Ir(111)/bcc Ta(110) CSL heterointerface containing Ru, area per solute 0.77 nm², surface cell ratio 6:5, relative rotation 19.5°, residual Ta strain 0.8% / -1.3% by r2SCAN (remark: not checked against measurements; an idealized interface, with no sites tried inside the Ta; the conductor would break within itself first) -> E_seg,FS (solute, bulk Ir substitutional site to Ir fracture surface, negative if bound) -0.11 eV
magnesium at the Σ9 (221)[1-10] symmetric tilt grain boundary in fcc iridium, one segregated atom for every 0.89 nm² of boundary by r2SCAN (remark: not checked against measurements) -> energy change on moving the solute from a substitutional site in bulk Ir to its most stable site on either fracture surface -1.25 eV
zirconium at the coincidence-lattice interface of iridium (111) with the tantalum-terminated (0001) face of WC-type TaN, Γ = 1/1.02 atoms/nm², 16:13 interface supercell, twisted by 13.9°, TaN lattice strained 2.7% and 2.7% by r2SCAN (remark: not checked against measurements; an idealized interface, with no sites tried inside the TaN; the host has moments that may be an artifact; the conductor would break within itself first) -> free-surface segregation energy of a solute from a substitutional site in bulk Ir to the TaN fracture surface (negative if bound) 1.90 eV
Si at the coherent interface of Ir(111) with Ru(0001), one solute atom per 0.77 nm², matched at 1:1 surface cells, rotated by 0°, Ru strained by 0.5% and 0.5% by r2SCAN (remark: not checked against measurements; an idealized interface, with no sites tried inside the Ru; the conductor would break within itself first) -> E_seg,FS (solute, bulk Ir substitutional site to Ir fracture surface, negative if bound) -0.93 eV
Ru at the Ir(111)/N-terminated wurtzite AlN(000-1) coincidence interface, Γ = 1/0.77 atoms/nm², 4:3 interface supercell, twisted by 30°, AlN lattice strained 1% and 1% by r2SCAN (remark: not checked against measurements; an idealized interface, with no sites tried inside the AlN; the fracture surfaces are metastable) -> E_seg,FS (solute, bulk Ir substitutional site to Ir fracture surface, negative if bound) -0.01 eV